Simulation summary

| crystal | space group | system | method | result |
|---|---|---|---|---|
| AsCuSr | I41md | - | PBEsol | lowest Γ-point phonon frequency excluding acoustic modes (imaginary reported as negative) 91.30 cm⁻¹ |
| InPdPrPt | P63mc | - | PBEsol | E_form -0.79 eV atom⁻¹ |
| HfMo2Se8 | P-3m1 | - | TPSS | calculated band gap 0.32 eV |
| CaPbTe2 | P4/mmm | on the lattice of CaSnTe2 | PET-MAD-S 1.6 (machine-learned potential) | Hill shear modulus 25.17 GPa; Young's modulus E in the Hill approximation 64.29 GPa; second-order elastic constant C11 81.85 GPa; second-order elastic constant C12 50.62 GPa; second-order elastic constant C13 12.51 GPa; second-order elastic constant C33 117.4 GPa |
| Ge2PbSSe2 | Imm2 | - | r²SCAN | calculated band gap 0.50 eV |
| CrNb11 | Cmmm | - | PBEsol | Debye temperature derived from elastic moduli 227.8 K |
| FeV2 | I4/mmm | on the lattice of V2Ru | PBEsol | magnetization M 0.13 μB per atom |
| C2N2O6S2 | C2/c | - | PET-OMat-S+D3(BJ) (machine-learned potential) | lowest Γ-point phonon frequency excluding acoustic modes (imaginary reported as negative) 39.52 cm⁻¹ |
| ordered PbCd0.5Zn0.5Se2 | Pm | - | r²SCAN | harmonic average of the effective mass of holes over crystal directions 0.627 m_e |
| BaTiAs2O8 | P-3 | +1.5% biaxial strain in the (0001) plane | ωB97X | calculated lowest direct bandgap 9.872 eV |
| copper(II) hexafluorozirconate (CuZrF6) | P-31c | - | SevenNet-l3i5 (machine-learned potential) | second-order elastic constant C11 48.31 GPa; second-order elastic constant C12 10.84 GPa; second-order elastic constant C13 22.11 GPa; second-order elastic constant C33 83.30 GPa; second-order elastic constant C44 -22.48 GPa |
| Ir3Mn4PtRh4Si4 | P-43m | - | HSE06 | magnetization M 1.30 μB per atom |